HfSiO4 in I41/amd, temperature: 300, grain: 20, mass of: Hf, mass: 91.2 by Boltzmann equation in r2SCAN, with Hf's mass set to 91.2 => κ_l,avg (300 K, BTE, r2SCAN, mass of one element modified) 22.97 W/(m K), phonon thermal conductivity κ_ph in the highest-κ direction at room temperature, from the Boltzmann equation with r2SCAN and a modified mass for one element 25.28 W/(m K), κ_lat along the lowest-conductivity axis (T = 300 K, BTE, r²SCAN, mass of one atomic species changed) 21.82 W/(m K), ratio of maximum to minimum directional lattice thermal conductivity at room temperature from the Boltzmann transport equation with r2SCAN and an altered atomic mass for one element 1.16, isotopically pure average lattice thermal conductivity at room temperature (r2SCAN, BTE, one element's mass changed) 23.11 W/(m K), average phonon linewidth-to-frequency ratio at room temperature from the r2SCAN Boltzmann transport equation with the mass of one element modified 0.87 %
V3Ga2N in P4132 by r2SCAN => net spin moment 0.00 Bohr magnetons per atom